Calculated properties

## the reaction Ir(cod)(Cp)* → Ir(cyclo[CH2CH2CHCHCH2CHCHCH])(Cp)* + H* on Ir(100), cod: 1,5-cyclooctadiene
RPBE//rev-vdW-DF2 results
activation barrier from the adsorbed reactant: 0.92 eV
energy of the transition state relative to the gas-phase reactant: 0.86 eV

## CH$_3$CH$_2$OH* → CH$_2$CH$_2$OH* + H* on Ru(0001) precovered with 5.9 Cl/nm², 1.02 nm² cell
optB88-vdW//rev-vdW-DF2 results
remark: the same calculation in rev-vdW-DF2 missed its lab check on clean surfaces' barriers; the barrier may be too high, as the path starts above the reactants' lowest state
activation barrier from the adsorbed reactant: 0.92 eV
reverse activation barrier from the separately adsorbed products: 0.61 eV
energy of the transition state less that on the clean surface, both relative to the gas: -0.03 eV

## surface reaction CH$_3$OH(ads) → CH$_3$O(ads) + H(ads) on Rh(111) precovered with 1.9 ethylcyclopentadienyl groups per nm², 1.57 nm² cell
optB88-vdW//rev-vdW-DF2 results
remark: the same calculation in rev-vdW-DF2 missed its lab check on clean surfaces' barriers
activation barrier from the adsorbed reactant: 0.79 eV
reverse activation barrier from the separately adsorbed products: 0.79 eV

## reaction MoO2(acac)2* → MoO2(acac)* + acac* on Mo(110) precovered with 9.1 NH per nm², 1.75 nm² cell, acac: acetylacetonate
rev-vdW-DF2 results
remark: this method missed its lab check on clean surfaces' barriers; the layer rearranges into a higher form than its reference, and a lower one may exist; the layer has a lower arrangement that the search missed; the barrier may be too high, as the path starts above the reactants' lowest state; only an estimate, as no saddle converged
activation barrier from the adsorbed reactant: 2.38 eV